ωB97M-V//ωB97X-D3(BJ) gives gaseous PO(OMe) (name: methoxooxophosphorus) a ground-state spin multiplicity of 1.
ωB97M-V//ωB97X-D3(BJ) predicts that gaseous GaMe2⁻ (anion of: dimethylgallium) has a ground-state spin multiplicity of 1.
ωB97M-V//ωB97X-D3(BJ) predicts that gaseous ZrCl3⁻ (anion of: zirconium trichloride) (remark: a ground state's spin is unsure) has a ground-state spin multiplicity of 1.
ωB97M-V//ωB97X-D3(BJ) gives gaseous SiH3 a ground-state spin multiplicity of 2.
ωB97M-V//PBE0-D3(BJ) predicts that gaseous Pd(dmamp)2 (dmamp: 1-dimethylamino-2-methyl-2-propoxo) has a ground-state spin multiplicity of 1.
ωB97M-V//ωB97X-D3(BJ) gives gaseous NiOI⁻ (anion of: iodooxonickel) a ground-state spin multiplicity of 3.
ωB97M-V//ωB97X-D3(BJ) predicts that gaseous FeCpCl(CO) (name: carbonylchloro(cyclopentadienyl)iron) (remark: a ground state's spin is unsure) has a ground-state spin multiplicity of 3.
ωB97M-V//ωB97X-D3(BJ) predicts that gaseous RuO(C2H5)Cp(CO) has a ground-state spin multiplicity of 3.
ωB97M-V//ωB97X-D3(BJ) gives gaseous Co(EtCp)2 (name: bis(ethylcyclopentadienyl)cobalt) a ground-state spin multiplicity of 2.
ωB97M-V//ωB97X-D3(BJ) gives gaseous SiBr(OMe) (name: bromo(methoxo)silicon) a ground-state spin multiplicity of 1.
ωB97M-V//ωB97X-D3(BJ) gives gaseous Si(NMe2)(OH) (name: (dimethylamido)(hydroxo)silicon) a ground-state spin multiplicity of 1.
ωB97M-V//ωB97X-D3(BJ) gives gaseous NiOF (name: fluorooxonickel) a ground-state spin multiplicity of 4.